orthorhombic CsKPO3F (Pnma)
functional: r2SCAN meta-GGA
energy of mixing ΔE_mix (reference states: K2PO3F and Cs2PO3F, both in space group Pnma): 9.859 meV atom⁻¹